Calculated properties

α-quartz SiO2 [P3221], C on O's site next to interstitial H, charge 0, spin 1/2, about C1 symmetry, nucleus: O with 2 Si at 1.61 to 1.62 Å, 2.79 Å from the atom with the most spin | HSE06 | ¹⁷O A_iso: -3.28 MHz | ¹⁷O axial hyperfine parameter b with A∥ = a + 2b: -3.53 MHz | e²qQ/h for ¹⁷O: -5.08 MHz | asymmetry parameter η: 0.25 | integrated spin magnetization in the atom's Voronoi volume: 0.020 electrons | s-orbital spin population in the atom's PAW sphere: 0.001 electrons
α-alumina [R3̄c], substitutional C on the Al site neighboring the H interstitial (C(Al)–Hᵢ), charge +1, spin 1/2, about C1 symmetry, nucleus: O with 1 C at 1.38 Å and 3 Al at 1.97 to 2.17 Å, 1.38 Å from the atom with the most spin | r2SCAN on HSE06 geometries (remark: this charge is never the stable one; in a test radical the isotropic part was over 25% off the all-electron value) | ¹⁷O A_iso: -22.6 MHz | ¹⁷O axial hyperfine parameter b with A∥ = a + 2b: -14.4 MHz
HfO2 [Pca21], interstitial H, charge 0, spin 1/2, about C1 symmetry, nucleus: O with 4 Hf at 2.11 to 2.25 Å, 2.58 Å from the atom with the most spin | HSE06 (remark: this charge is never the stable one; the electron may be partly the host's own) | ¹⁷O A_iso: -11.1 MHz | ¹⁷O axial hyperfine parameter b with A∥ = a + 2b: -3.56 MHz | e²qQ/h for ¹⁷O: -1.33 MHz | asymmetry parameter η: 0.53 | integrated spin magnetization in the atom's Voronoi volume: 0.034 electrons | s-orbital spin population in the atom's PAW sphere: 0.001 electrons
cubic indium oxide, O vacancy defect (VO), charge +1, spin 1/2, about C1 symmetry, nucleus: O with 4 In at 2.15 to 2.28 Å, 2.15 Å from the atom with the most spin | PBEsol on HSE06 geometries (remark: probably depends on the cell's size) | ¹⁷O A_iso: -49.7 MHz | ¹⁷O axial hyperfine parameter b with A∥ = a + 2b: -3.33 MHz | integrated spin magnetization in the atom's Voronoi volume: 0.034 electrons